Calculated properties

We ran r2SCAN+rVV10 on tetragonal La₂Ni₂Cd (#127) and found that its E_form is -0.32 eV per atom. We ran r2SCAN on tetragonal ZrCu₂ (#139) and found that its E_form is -0.11 eV per atom. We ran PBE on tetragonal BaIr₂Sn₂ (#139) and found that its E_form is -0.38 eV per atom. When rhombohedral TlGaF₆ (#148) is calculated with PBEsol, the E_form is -2.20 eV per atom. When orthorhombic Pd₂PtZn₃ (#65) is calculated with r2SCAN, the E_form is -0.61 eV per atom. We ran r2SCAN on orthorhombic Ba₃Au₂Al₂ (#71) and found that its E_form is -0.53 eV per atom. We ran r2SCAN on tetragonal HfIrPd₂ (#123) and found that its E_form is -0.79 eV per atom. When BaGaSnF7 (P-1) is calculated with r2SCAN, the E_form is -3.18 eV per atom. We ran r2SCAN on hexagonal Be₇₁Cd (#189) and found that its E_form is 0.04 eV per atom. We ran HSE06+D3 on monoclinic HgSeSO₇ (#14) and found that its E_form is -0.79 eV per atom. When cubic double perovskite Sr₂AlNbO₆ is calculated with r2SCAN, the E_form is -3.31 eV per atom. We ran r2SCAN on Pt2HfAl (P63/mmc) and found that its E_form is -1.23 eV per atom. We ran optB86b-vdW on monoclinic PtTeIBr (#11) and found that its E_form is -0.31 eV per atom. We ran r2SCAN on monoclinic RhGeAs (#14) and found that its E_form is -0.43 eV per atom. We ran r2SCAN on tetragonal LaIr₂As₂ (#129) and found that its E_form is -0.89 eV per atom. When rhombohedral Ag₂ZrBr₆ (#148) is calculated with r2SCAN+rVV10, the E_form is -1.07 eV per atom.